Simulation summary

RhCl(PF3)2* → Rh(PF3)2* + Cl* on Rh(211) precovered with 4.5 Si/nm² (1.78 nm² of surface per periodic cell) was studied in harmonic transition-state theory on RPBE//rev-vdW-DF2 (remark: the barrier may be far too high, as the path may not begin at the reactant's lowest pose; the barrier may be far too high, as the top wasn't joined to the reactant; no saddle, as the path falls straight to the products; may be too fast, as any rise to the separated fragments isn't counted), where its log10 of the reaction probability per incident gas molecule at 300 °C equals 0.0.
Within transition-state theory on HSE06-D3(BJ)//r2SCAN+rVV10 with a CCSD(T) cluster correction, the etch step (*C)3Si• + CH3F(g) → (*C)3SiF + CH3(g) (the dangling bond taking F from CH3F) on 4H-SiC(0001) surface with each topmost Si atom terminated by one H atom (computational cell spanning 0.98 nm² in the surface plane) (remark: this method missed its lab check on barriers; a barrierless path may exist; on the hexagonally stacked one of this polytype's two terraces; semilocal DFT tends to lower or remove radicals' barriers) is found to have a log₁₀[r(1 Torr, 25 °C)/s⁻¹] for reaction from the gas phase (r per free site) of -9.3, a log₁₀[r(1 Torr, 250 °C)/s⁻¹] for reaction from the gas phase (r per free site) of -3.6, a log₁₀[r(1 Torr, 600 °C)/s⁻¹] for reaction from the gas phase (r per free site) of -0.4 and a log10 of the rate constant in s⁻¹ for passage from the adsorbed state through the TS at 25 °C of -2.1.
Within r2SCAN on a learned potential's geometries, an additional B atom in a-Ru50Ta50 (mean of the per-cell values) (remark: a learned potential made the glass; too high, as those sites weren't relaxed in DFT) is found to have a median ΔE_site of the other sites above the global-minimum site of 1.61 eV.
Within r2SCAN-D4//ωB97X-D3(BJ), the reactant complex of the gas-phase protolysis Si(CH3)3(N(CH3)2) + CH3C(O)OH → Si(CH3)2(N(CH3)2)(OC(CH3)(O)) + CH4 (singlet state) (remark: not checked against measurements) is found to have a relative enthalpy at 298 K (vs. separated reactants) of -49.2 kJ mol⁻¹.
Within HISS, N on O's site with added H near the interface of amorphous SiO2 on amorphous InGaZnO4 (model 2) (3.5 Å into the amorphous InGaZnO4 from interface 2) (remark: one site in one model; the passivant doesn't stay bonded at the defect; includes a wider rearrangement of the stack; an unsure charge correction; its depth differs with its charge; the same calculation in HSE06 missed its lab check) is found to have a defect level (+6/+4) above EV of a-InGaZnO4 of 1.44 eV and a defect level (+4/0) above EV of a-InGaZnO4 of 1.59 eV.
Within harmonic transition-state theory on r2SCAN+rVV10//rev-vdW-DF2, the decomposition of chemisorbed or physisorbed CH3CH(CH3)O to surface-bound CH3CHCH3 and O on N/Ti-terminated TiN(100) (remark: the same calculation in rev-vdW-DF2 missed its lab check on barriers) is found to have a log10 kf(200 °C) in s⁻¹ of -3.4, a log10 kf(300 °C) in s⁻¹ of -0.3, a log10 kf(400 °C) in s⁻¹ of 2.0 and a base-10 logarithm of the per-site reverse rate constant in s⁻¹ at 300 °C and unit coverages of 0.4.
An In atom (bonded to 6 O; 3.16 Å from the defect) at an O vacancy holding two H (charge 0; as two H on metals; the missing O was bonded to 2 In and 2 Ga; nearest metals Ga at 1.6 Å, Ga at 1.9 Å, In at 2.9 Å, In at 3.4 Å and In at 3.5 Å) in amorphous indium gallium zinc oxide with an atomic ratio of In:Ga:Zn = 3:2:1 was studied in LAK on r2SCAN geometries (remark: such values missed their lab check, which had only other elements; a learned potential made the glass; includes a lasting rearrangement of the glass), where its indium-115 quadrupolar coupling C_Q equals -134 MHz.
the transition state for the gas-phase protolysis reaction Hf(CH3O)3(OH) + H2O → Hf(CH3O)2(OH)2 + CH3OH (reaction path with 2S+1 = 1) was studied in ωB97X-D3(BJ), where its length of the breaking Hf–O bond equals 2.18 angstrom, its Mayer bond order (MBO) of the Hf–O bond being broken equals 0.52, its length of the breaking H–O bond equals 1.24 angstrom, its Mayer bond order (MBO) of the H–O bond being broken equals 0.45, its incipient Hf–O bond distance equals 2.19 angstrom and its BO_Mayer(Hf–O) of the forming bond equals 0.57.
An O–B defect pair (O_C–B_C) in cubic diamond (C) (charge 0, spin 1/2, about Cs symmetry, nucleus: B with 3 C at 1.56 to 1.58 Å and 1 O at 1.58 Å, part of the defect, 2.81 Å from the atom with the most spin) was studied in DD-PBE0 on HSE06 geometries, where its ¹¹B Fermi contact term A_iso equals 0.21 MHz, its A_dip(¹¹B) (A∥ = A_iso + 2A_dip) equals 1.18 MHz, its ¹¹B quadrupolar coupling constant CQ equals 3.52 MHz and its local spin population from Voronoi analysis equals 0.003 electrons.
Within ωB97X-D3(BJ), gas-phase ligand exchange between SiH(CH2CH3)2(CH3) and Zn(C2H5)2 to form SiH(CH2CH3)3 and Zn(C2H5)(CH3) is found to have a singlet TS entropy relative to isolated reactants (T = 298 K, p = 1 bar) of -214.8 J/(mol K) and a zero-point energy correction to the activation enthalpy from separated reactants (singlet pathway) of 3.7 kJ mol⁻¹.
Sb migration by the vacancy mechanism in TiSi2 (space group Fddd) (on Si's site, paired with a vacancy of Si, axes a < b < c) was studied in DFT-r2SCAN, where its antimony Bader net charge in the minimum-energy state equals -0.58 e, its magnetic moment of the antimony atom in the minimum-energy configuration equals 0 μB, its ground-state relaxation volume equals 8.6 Å^3, its closest Sb-Ti contact in the lowest-energy structure equals 2.61 angstrom and its closest Sb-Si contact in the lowest-energy structure equals 2.75 angstrom.
The band of the antisymmetric deformation of SnH3 bonded to Ge (2 modes per cell) at the reacting site after the step SnH4(g) → SnH3* + H* (at neighbouring atoms of two dimers in one row (bare Ge and bare Ge)) on silicon (001) (clean, 2x1 reconstruction) (cell covering 2.4 square nanometres) was studied in r2SCAN+rVV10 (remark: the product may have lower forms), where its intensity-weighted ⟨ν̃_harm⟩ equals 708 cm^-1 and its harmonic band position after H → D exchange equals 502 cm^-1.
Within DFT-PBEsol, Ar segregated at the Σ3 (111)[1-10] symmetric tilt grain boundary in fcc Cu (1 solute atom per 0.66 nm²) (remark: only its sign in r2SCAN was checked against measurements) is found to have a solute-induced change in the work of separation per solute atom in the Rice-Wang model, lowest-energy site on either fracture surface (negative = embrittling) of -5.87 eV.
A Ti–Mg defect pair (Ti_Si–Mg_Si) in β-Si3N4 (space group #176) (total spin moment of 0 μB in the 0 charge state and 1 μB in the -1 charge state, with a metastable structure in the -1 charge state) was studied in DD-r2SCAN (remark: one vibration describes it poorly; the carrier changes its orbital on the way; such barriers missed their lab check, and real ones can be far lower), where its classical thermal barrier for hole capture from the 1D configuration-coordinate model, starting charge state -1 equals 0.15 eV.
A Ti–Al defect pair (Ti_Hf–Al_Si) in HfSiO4 (space group #141) (charge -1, Cs symmetry, local vibrational mode: the 2nd highest of 2, in a phonon gap) was studied in DFT-r2SCAN (remark: its lab check passed, but had no case like this), where its wave number within the harmonic approximation equals 782 cm^-1 and its harmonic wavenumber after ¹⁶O → ¹⁸O isotopic substitution of one oxygen atom 1.75 Å from the defect's aluminum equals 758 cm^-1.
Within ωB97M-V/SMD//B3LYP-D4, the process Si(CH3)2(OSiH3)(CH2CH3) + H2O → Si(OH)(CH3)2(CH2CH3) + SiH3(OH) in the aqueous phase (un-ionized molecules at 1 M in pure water, without explicit solvation) (remark: checked against only a few measurements) is found to have a ΔG_rxn at 25 °C of 8.2 kJ mol⁻¹ and an electronic reaction energy of 22.7 kJ mol⁻¹.
Within BEEF-vdW on rev-vdW-DF2 geometries, an ordered monolayer of the amine C18H39N (R-NH2 → RNH2*, R = octadecyl) on bare Ta(110) (3.72 molecules per nm², 2 per cell) (remark: not checked against measurements) is found to have a SAM formation energy per molecule vs the unfunctionalized surface and gas-phase precursor (negative if exothermic) of -1.91 eV and a work function of the unfunctionalized surface of 5.01 eV.
Within harmonic transition-state theory on rev-vdW-DF2, the reaction HCOOH* → HCO* + OH* on Ru(10-15) precovered with 1.2 dmpd per nm² (1.69 nm² cell, dmpd: 2,4-dimethylpentadienyl) (remark: this method missed its lab check on clean surfaces' barriers; any barrier to entering the layer is left out) is found to have a log10 γ (reaction probability per gas-phase collision with the surface, no blocking by the layer, 300 °C) of 0.0.
An ordered monolayer of the alcohol C4H10O (R-OH → RO* + H*, R = butyl, H* on a surface anion) on uncoated rutile-phase GeO2(110) (Γ = 4.2 molecules nm⁻², 3/cell) was studied in r2SCAN+rVV10 on rev-vdW-DF2 geometries (remark: this kind of calculation missed its lab check; sensitive to the slab's thickness; such changes were mostly too negative; protons moved, so the layer isn't quite the equation's product), where its vacuum level shift ΔE_vac on coating, excluding band bending equals -2.27 eV.
The band of the Ge-Cl stretch of Cl bonded to Ge (8 modes per cell) on 2×1-reconstructed (100) face of germanium with one chlorine atom chemisorbed on every dimer atom (cell covering 1.3 square nanometres) was studied in rev-vdW-DF2 (remark: not checked against measurements), where its per-cell infrared absorption intensity for light polarized normal to the surface equals 56 km/mol.
Al(CH3CH(CH2)CH3)3 adsorbed on Al-terminated θ-CuAl2(001) precovered with 7.1 Cl per nm² (1.83 nm² of surface per periodic cell) was studied in optB88-vdW//rev-vdW-DF2 (remark: the same calculation in rev-vdW-DF2 missed its lab check on clean surfaces; the surface itself rearranges; it may split as it lands; an adsorbed state may be short-lived; it binds differently on the clean surface), where its E_ads − E_ads(clean surface), positive if weaker equals -0.06 eV.
Ti on Al's site in wurtzite AlN (space group P63mc) (net spin 1 μB at charge 0 and 2 μB at charge -1) was studied in DD-r2SCAN (remark: such barriers missed their lab check, and real ones can be far lower), where its classical electron capture barrier at charge 0 from the configuration coordinate diagram equals 0.08 eV and its Marcus barrier for electron capture in charge state 0 equals 0.06 eV.
interstitial O near the interface of SiO2 on 4H-SiC(11-20) (0.0 Å into the amorphous SiO2 from interface 1, bonded to 3 Si at charge +2, bonded to 2 Si at charge -2) was studied in HISS (remark: one site in one model; includes a wider rearrangement of the stack; the defect moves or rebonds away from this site; its depth differs with its charge; the same calculation in HSE06 missed its lab check), where its Fermi level above the 4H-SiC VBM at which charge states +2 and 0 have equal formation energy equals 1.22 eV.
A C atom (in C4H10O2Sb; bonded to 2 H, O and C; C-O 1.43 Å, C-C 1.51 Å) of the adsorbed product of the step O-H* + Sb(OEt)3 → O-Sb(OEt)2* + EtOH on α-cristobalite SiO2(101) surface with 4.9 single silanol groups per nm² (adsorbed at an areal density of 0.61/nm²) was studied in r2SCAN ΔSCF on r2SCAN+rVV10 geometries (remark: not checked against measurements; the product may have lower forms; less sure, as electrons probably drifted into a level that the hole pulls down), where its core-level C 1s binding-energy shift (relative to C bonded to 2 H, O and C in gaseous Sb(OEt)3) equals -0.30 eV and its final-state (screening) part of the C 1s shift (relative to C bonded to 2 H, O and C in gaseous Sb(OEt)3) equals -0.54 eV.
Within PBEsol ΔSCF on r2SCAN+rVV10 geometries, a C atom (bonded to 3 H and N; one of 8 alike) of intact adsorbed Hf(NMe2)4 on amorphous Si2N2O with 1.7 NH2, 3.4 OH and 3.4 NH per nm² (coverage 0.85 per nm²) (remark: its lab check passed, but had no case like this; one small patch, and a learned potential made the glass; the surface is metastable, as it has a lower form) is found to have a C 1s BE (vs. E_vac of the adsorbate-free surface, one-point calibration to experiment) of 290.47 eV.
A free-standing (101) nanofilm (thickness 3.09 nm) of Os2Al3 (space group #139) (51-layer slab, Al-terminated on both sides, outermost Al–Al interlayer spacing 0.59 Å before relaxation, transport along [1-1-1] at 300 K) was studied in PBEsol on rescaled r2SCAN geometries (remark: not checked against measurements; functionals differ widely on its moments), where its ballistic conductance per unit width for a Fermi level shift of -0.2 eV equals 11.0 G₀/nm, its ballistic conductance per unit width for a Fermi level shift of -0.1 eV equals 9.30 G₀/nm, its ballistic conductance per unit width for a Fermi level shift of +0.1 eV equals 8.25 G₀/nm and its ballistic conductance per unit width for a Fermi level shift of +0.2 eV equals 7.26 G₀/nm.
Within HSE06 on r2SCAN geometries, an O atom (bonded to 2 In and 1 Ga at 1.87 to 2.19 Å) in amorphous In-Ga-O with In:Ga = 1:1 (defect-free, melt-quenched sample 7) (remark: such values missed their lab check; a learned potential made the glass) is found to have a ¹⁷O quadrupole coupling C_Q (eQV_zz/h) of 5.02 MHz.
Within HSE06-D3(BJ)//r2SCAN+rVV10, the reaction O-H* + O-Ta(NMe2)4* → (O)2Ta(NMe2)3* + HNMe2 (later ligand exchange; following O-H* + Ta(NMe2)5 → O-Ta(NMe2)4* + HNMe2; the grafted Ta is bonded to two O and one OH of the surface) on hydroxylated m-HfO2(001) surface with 7.6 nm⁻² of bridging OH (calculated in a cell of 1.06 square nanometers) (remark: r2SCAN+rVV10 missed its lab check on barriers; a higher saddle may lie on the way; other bonds change too; the path ends above the lowest product, and the step's own rise may be far lower) is found to have an effective barrier with desorption included (largest climb from any state to a later one along the reaction path) of 0.85 eV.
The etch step *AsH2 + *AsH → *As + AsH3(g) (AsH3 forming from AsH2 and a neighbouring AsH; once the site has reacted with 3 HF) on bare GaAs(110) slab (computational cell spanning 1.35 nm² in the surface plane) was studied in HSE06-D3(BJ)//r2SCAN+rVV10 (remark: not checked against measurements; a better way to the gas may need less; the product's form varies between like surfaces; the reference surface relaxed to a lower form), where its E_des of the gaseous product equals 1.19 eV.
The etch reaction CuCl2(s) + 2 H(Me2amd)(g) → Cu(Me2amd)2(g) + 2 HCl(g) (Me2amd = N,N'-dimethylacetamidinate) of crystalline CuCl2 (space group C2/m) was studied in RPBE//r2SCAN+rVV10 (remark: only r2SCAN+rVV10 has a lab check's verdict), where its energy of the overall reaction per atom removed equals 1.59 eV.
Within optB88-vdW//rev-vdW-DF2, the conversion of adsorbed CH3CH and adsorbed oxygen into adsorbed CH2CH and adsorbed OH on Ir(100) (remark: not checked against measurements) is found to have a reaction energy at infinite separation of the adsorbed species of -0.38 eV.
Within HSE06 on r2SCAN+rVV10 geometries, (Al,V)-codoped HfO2 in the non-polar Pbcn phase, with Al on 9.38% and V on 9.38% of cation sites (fully relaxed Hf26Al3V3O64 supercell, one special quasi-random structure) (remark: not checked against measurements) is found to have a HOMO energy relative to the polar Pca2_1 phase, anion-aligned of -0.11 eV and a ΔE_CBM vs polar Pca21 phase (anion alignment) of 0.21 eV.